Computed values

At the DFT (r2SCAN) level, CdNaClBr2 in No. 11 shows an E_form of -1.52 eV/atom.
According to r2SCAN+D3(BJ), ZnAgAu2 in No. 166 has an E_form of -0.09 eV/atom.
According to MS-B86bl, SrCd2Ga2 in I4/mmm (remark: doubtful: it includes the strain energy of another functional's geometry) has an E_form of -0.37 eV/atom.
At the PET-OMat-S (machine-learned potential) level, SnCa4As in No. 123 shows an E_form of -0.76 eV/atom.